DFT results

At the DD-PBE0 on HSE06 geometries level, the (B$_{\mathrm{Si}}$–Cr$_{\mathrm{i}}$) defect complex in diamond cubic Si (Fd$\bar{3}$m, no. 227) (charge 0, spin 5/2, about C3v symmetry, nucleus: Cr with 1 B at 2.25 Å and 9 Si at 2.47 to 2.79 Å, part of the defect and with the most spin) (remark: not checked against measurements) shows a nuclear quadrupole coupling e²qQ/h of ⁵³Cr of 5.96 MHz.

At the DD-PBE0 on HSE06 geometries level, Cr on Si's site in 4H-SiC (P63mc) (4H polytype, charge -1, spin 3/2, on the quasi-cubic site of Si, about Cs symmetry, nucleus: Cr with 4 C at 2.00 to 2.03 Å, part of the defect and with the most spin) (remark: not checked against measurements) shows a nuclear quadrupole coupling e²qQ/h of ⁵³Cr of 29.6 MHz.

At the PBEsol on HSE06 geometries level, Cr on Si's site in beta-Si3N4 (P63/m) (charge +1, spin 1/2, about Cs symmetry, nucleus: Cr with 4 N at 1.77 to 1.79 Å, part of the defect and with the most spin) (remark: not checked against measurements) shows a nuclear quadrupole coupling e²qQ/h of ⁵³Cr of 17.0 MHz.

According to PBEsol on HSE06 geometries, Cr on In's site in bixbyite In2O3 (Ia-3) (charge 0, spin 3/2, on the In site with 6 O at a mean 2.18 Å, about S6 symmetry, nucleus: Cr with 6 O at 2.05 Å, part of the defect and with the most spin) (remark: not checked against measurements) has a nuclear quadrupole coupling e²qQ/h of ⁵³Cr of -8.60 MHz.

According to PBEsol on HSE06 geometries, the Cr$_{\mathrm{Hf}}$ defect in monoclinic HfO$_2$ (charge +1, spin 1/2, about C1 symmetry, nucleus: Cr with 6 O at 1.64 to 2.22 Å, part of the defect and with the most spin) (remark: not checked against measurements) has a nuclear quadrupole coupling e²qQ/h of ⁵³Cr of -24.0 MHz.

According to HSE, the Cr$_{\mathrm{Ga}}$ defect in monoclinic Ga$_2$O$_3$ (charge +1, spin 1, on the Ga site with 6 O at a mean 2.00 Å, about Cs symmetry, nucleus: Cr with 6 O at 1.85 to 2.02 Å, part of the defect and with the most spin) (remark: not checked against measurements) has a nuclear quadrupole coupling e²qQ/h of ⁵³Cr of 32.8 MHz and a η of 0.57.

At the DD-PBE0 on HSE06 geometries level, the Cr$_{\mathrm{Si}}$ defect in alpha-quartz SiO$_2$ (charge -1, spin 3/2, about C2 symmetry, nucleus: Cr with 4 O at 1.83 to 1.85 Å, part of the defect and with the most spin) (remark: not checked against measurements) shows a nuclear quadrupole coupling e²qQ/h of ⁵³Cr of 32.7 MHz.